Calculated properties

(31-40) ruthenium grain boundary with the atom at the spacious site removed
functional: PET-MAD (a learned potential)
grain boundary segregation energy per defect: -0.0192 eV
E<sub>GB</sub>: 2.41 J/m²
grain boundary excess volume: 0.560 Å